Calculated properties

PET-MAD-S 1.6 (machine-learned potential) predicts that high cristobalite (SiO2) has a bulk modulus of 148 GPa. In the lab, SiO2 (amorphous, silica glass) shows a bulk modulus of 37 GPa.

MACE-MPA-0+D3(BJ) (machine-learned potential) gives Ga4TeSe2S [P3m1] a bulk modulus of 31 GPa.

GFN1-xTB (tight binding) predicts that ordered In0.4Ga0.6N [R3m, no. 160] has a bulk modulus of 90 GPa.

PET-OMat-S (machine-learned potential) predicts that TiSiC2 [R3m, no. 160] has a bulk modulus of 172 GPa.

SevenNet-l3i5 (machine-learned potential) predicts that Al4AgNi2Co [Pmmm, no. 47] (remark: doubtful: it relaxed to a cell whose proportions differ from the given one's by over 8%) has a bulk modulus of 162 GPa.

PET-OMat-S (machine-learned potential) gives AlGa5P5Sb [P3m1, no. 156] a bulk modulus of 68 GPa.

PET-OMat-S (machine-learned potential) predicts that ZrSrN2 [R-3m, no. 166] has a bulk modulus of 145 GPa.

PET-OMat-S (machine-learned potential) gives In4As3Sb [P3m1] a bulk modulus of 43 GPa.

PBE gives Sb [Pm-3m, no. 221] a bulk modulus of 54 GPa. Experiment gives Sb (R-3m) a bulk modulus of 41.1 GPa (298 K).

PET-OMat-S (machine-learned potential) gives MgSnS2 [P4/mmm] a bulk modulus of 63 GPa.

PBE predicts that CdLi2GeSe4 [I-42m, no. 121] has a bulk modulus of 33 GPa.

PET-OMat-S (machine-learned potential) gives Al2LaYSi2 [Imm2, no. 44] a bulk modulus of 80 GPa.

PET-OMat-S (machine-learned potential) predicts that Mg3ZnN [Pm-3m] has a bulk modulus of 74 GPa.

SevenNet-l3i5 (machine-learned potential) gives Al2Ga2Ba [C2/m, no. 12] a bulk modulus of 48 GPa.

PET-OMAD-S (machine-learned potential) predicts that Hf2SiC [P4/mmm] has a bulk modulus of 173 GPa.

PBE predicts that antifluorite K2O [Fm-3m, no. 225] has a bulk modulus of 34 GPa.

GFN1-xTB (tight binding) predicts that Sn13Si3 [P3m1] has a bulk modulus of 63 GPa.

MACE-MPA-0 (machine-learned potential) predicts that AlFeLa2O6 [P4/mmm, no. 123] has a bulk modulus of 176 GPa.

LDA gives Al2GaIn3P6 [P3m1, no. 156] a bulk modulus of 79 GPa.

MACE-MPA-0 (machine-learned potential) gives TaCuO3 [R-3c, no. 167] a bulk modulus of 205 GPa.

PBE gives Zn5MgO6 [Cm, no. 8] a bulk modulus of 127 GPa.

SevenNet-l3i5 (machine-learned potential) gives Pb2OF5 [C2/m] a bulk modulus of 34 GPa.

GFN1-xTB (tight binding) predicts that zinc-blende GaN [F-43m] has a bulk modulus of 97 GPa. Experiment gives GaN (hexagonal, P63mc) a bulk modulus of 188 GPa.

CHGNet 0.3.0 (machine-learned potential) gives rock-salt HfN [Fm-3m] a bulk modulus of 248 GPa. Experiment gives it a bulk modulus of 260 GPa.